DFT results

We ran RPBE ΔSCF on r2SCAN+rVV10 geometries on a B atom (bonded to 3 C) of gaseous trimethylborane (BMe3) (isolated molecule) and found that its boron 1s ionisation energy referred to the vacuum level and calibrated against one measured line is 196.17 eV and its B 1s binding energy shift relative to B bonded to 3 Cl in gas-phase BCl₃ is -3.81 eV.